First-principles data

At the DFT (PBE) level, VZrSi2 (R-3m, No. 166) (same cell size and shape as ZrTaSi2) shows a calculated bandgap of 0.00 eV.
At the r2SCAN0 level, ordered Cd0.25Zn0.75S0.5Se0.5 (P3m1, No. 156) shows a calculated bandgap of 2.76 eV.
According to PBE0@PBE, Te2As2S (C2/m, No. 12) (+2.4% biaxial strain parallel to (100), zero out-of-plane strain) has a calculated bandgap of 1.18 eV.
At the HSE06@PBE level, GeHf5N8 (Pm) shows a calculated bandgap of 2.32 eV.